| formula | case | method | remark | ionization energy [eV] |
|---|---|---|---|---|
| WTe$_2$ (tungsten telluride) | sheet | hybrid DFT (HSE06) | - | 5.0 |
| MgPbO2 | sheet | RPBE | doubtful | 4.3 |
| ordered W$_{0.5}$Mo$_{0.5}$S$_{1.5}$Te$_{0.5}$ | sheet | r²SCAN+SOC | doubtful | 6.0 |
| ordered Hf$_{0.5}$Zr$_{0.5}$Se$_3$ | sheet | DFT (r2SCAN) | doubtful | 5.5 |